Computed values

Formula; Space group; System; Method; Remark; Energy of formation [eV per atom]; measured
Zn5Pb; R32; -; PET-OMAD-S (machine-learned potential); -; 0.15; -
SiO2; P6222; -; MACE-MPA-0 (machine-learned potential); -; -2.97; SiO2 (alpha, P3121): formation enthalpy = -910.94 kJ/mol, or -3.1471 eV/atom (298 K)
TaMo3N4; C2/m; -; revPBE+SOC; doubtful: it includes the strain energy of another functional's geometry; -0.36; -
TaV2N3; Cm; -; r²SCAN; -; -1.34; -
ScNbO4; P21/c; -; GGA-PBE; -; -2.93; -
SiSn; P63mc; started as P63mc (form 1); DFT-LDA; doubtful: it includes the strain energy of another functional's geometry; 0.15; -
GaInBAs3; P63mc; -; DFT-LDA; doubtful: it includes the strain energy of another functional's geometry; 0.24; -
Li2ZnO2; P21/c; -; MACE-MPA-0 (machine-learned potential); -; -1.71; -